Computed values

Ir3Co4Rh (P4mm), at a pressure of 6 GPa by PBEsol+DMFT -> computed band gap 0.00 eV
Lu3C2 (P-3m1), at the lattice parameters of Sc3C2 by DFT-HSE06 -> computed band gap 0.00 eV
half-Heusler TiNiPb by r²SCAN0 -> computed band gap 1.15 eV
Cs3K2AgSb2 (R-3m) by evGW0@PBEsol -> computed band gap 1.84 eV
VS2 (Pa-3) by PBEsol+SOC -> computed band gap 0.40 eV
Cr4Al3 (I4/mmm), +1.6% biaxial strain in the (001) plane by PBEsol+DMFT -> computed band gap 0.00 eV
Mg2CoSn (P63/mmc) by MS-PBEl -> computed band gap 0.00 eV
β-tridymite SiO2 (P6_3/mmc), strained +0.75% in shear between [11-20] and [0001] by DFT-HSE06 -> computed band gap 7.19 eV [lab value: unstrained SiO2 (phase not stated): band gap 9.0 eV (300 K)]
Ga4AlPN6 (R3), at the lattice parameters of Ga4AlBN6 by HLE17 -> computed band gap 2.17 eV
MgIn2Se2S2 (C2) by DFT-HSE06 -> computed band gap 2.35 eV
MnFe4Pt3 (Pmm2), at the lattice parameters of MnFe4Ni3 by DFT-HSE06 (remark: doubtful: it relaxed to a cell whose proportions differ from the given one's by over 8%) -> computed band gap 0.00 eV
Y4Ir3Au (P4/mmm) by r²SCAN-L -> computed band gap 0.00 eV
NbPdSi (Pnma), +2% strain along the [100] axis, no transverse cell relaxation by WC -> computed band gap 0.00 eV
C3H6N8 (P-1), +1% biaxial strain in the (001) plane by rVV10 -> computed band gap 3.84 eV
PbBiSe2F (P4/nmm) by DFT-HSE06 -> computed band gap 1.18 eV
Sc5HfN5 (C2/m), at a pressure of 3 GPa by DFT-HSE06 -> computed band gap 0.00 eV
SrCaAuN (Cmcm) by DFT-r2SCAN -> computed band gap 0.00 eV
Cu2AuTe6 (P-31m), at the lattice parameters of Pd2AuTe6 by HISS+SOC -> computed band gap 0.00 eV
ordered HfSe1.25S0.75 (Pm) by rev-vdW-DF2 -> computed band gap 0.53 eV
PbCO3 (Pmmn), at the lattice parameters of BaCO3 by M08-HX -> computed band gap 7.69 eV [lab value: unstrained PbCO3 (Pnma): band gap 4.4 eV]
NdSBr (P4/nmm) by DFT-HSE06 -> computed band gap 1.53 eV
URhGa5 (P4/mmm) by DFT-HSE06 -> computed band gap 0.00 eV
rhombohedral UCdO4, (0001)-plane biaxial strain: +3% by DFT-HSE06 -> computed band gap 3.53 eV
Al5B2N5P2 (R3m) by r²SCAN+rVV10 -> computed band gap 0.00 eV
Bi2WO6 (Aea2) by DFT-HSE06 -> computed band gap 3.55 eV
NiCo6In (P4/mmm), at the lattice parameters of NiCo6Al by DFT-HSE06 -> computed band gap 0.00 eV
gamma-Y2Si2O7 by DFT (LDA) -> computed band gap 4.83 eV
C8H18N4O6 (P2_1/c), at a pressure of 1 GPa by DFT (LDA) -> computed band gap 3.36 eV
Hf4WN4 (I4/m), (100)-plane biaxial strain: +1.2% by DFT-PBEsol -> computed band gap 0.00 eV
SnPt2S4Se2 (P3m1), -0.75% biaxial strain in the (0001) plane by r²SCAN+D3(BJ) -> computed band gap 0.84 eV
CoCl3 (C2/m) by r²SCAN+rVV10 (remark: doubtful: two programs disagree under rev-vdW-DF2) -> computed band gap 1.56 eV
Ag2CdSiSe2Te2 (Pc) by sX-LDA -> computed band gap 0.72 eV